First-principles data

When the reaction Si-CH3 + HF → Si-F + CH4 of one molecule with one Si-CH3 bond in hydrogenated amorphous silicon carbonitride (SiCN:H) with 39% H (modelled as Si36N22C28H54) (at one 1.87 Å bond picked as typical, with the attacked Si bonded to 2 N and 2 C, and the leaving C to 3 H and 1 Si at angles of 107°, 111° and 115° to the bond) is calculated with transition-state theory on r²SCAN+rVV10 (remark: not checked against measurements; the glass is a bond-switching model; no tunnelling or back reaction), the log10 of the prefactor in s⁻¹ (including the zero-point term, 25 °C) is 14.4, the log10 of the rate constant in s⁻¹ (once the molecule is beside the bond, 400 °C) is 4.5, the log10 of the rate per bond in s⁻¹ (in equilibrium with the gas at 1 bar, 400 °C) is -5.2, the log10 of the prefactor in s⁻¹ (including the zero-point term, 400 °C) is 13.6, the log10 of the rate constant in s⁻¹ (once the molecule is beside the bond, 900 °C) is 8.2 and the log10 of the rate per bond in s⁻¹ (in equilibrium with the gas at 1 bar, 900 °C) is -0.4.